Calculated properties

SrMg₂₂Zn₆ (space group Fm-3m) by r²SCAN -> Im ε_inter at ħω = 3 eV 4.9, Im ε_inter at ħω = 5 eV 1.3
CsCoAmS₃ (space group Cmcm) by r²SCAN+rVV10 -> DOS at E_F with SOC 0.49 per eV per atom